Computed values

a single Zr adatom at a close-packed step of Au(100) | r²SCAN+rVV10 (remark: the adatom is metastable, as it's lower once it enters or rearranges the surface) | shortest distance to an Au atom at the bottom of the step 2.66 Å | Bader charge at the foot of the step 1.76 e | Hirshfeld local magnetic moment magnitude at the bottom of the step 0.00 Bohr magnetons